[HSE06] baddeleyite (ZrO2), Sr_{Zr}-Ta_{Zr} complex, charge -2, spin 1/2, about C1 symmetry, nucleus: Ta with 7 O at 1.95 to 2.27 Å, part of the defect and with the most spin (remark: transition-metal guests' couplings missed their lab check; much of the isotropic part may be the PAW potential's error; the PAW potential made test molecules' isotropic parts too large; the orbital term is left out, and may be large; the isotropic part lacks core polarization; in a test radical the isotropic part was over 25% off the all-electron value): isotropic ¹⁸¹Ta hyperfine coupling a = -433 MHz